Simulation summary

formula & symmetry & functional & resistivity ρ at 300 K [micro-ohm cm] \\
\hline
W3TiC4 & Cmm2 & r2SCAN & 49.2 \\
TaTiSi2As2 & P4mm & PBEsol & 22.3 \\
Ta-V-W compound TaVW2 & P2/m & PBEsol & 8.2 \\
TaGaAs (tantalum gallium arsenide) & P4/nmm & PBEsol & 21.4 \\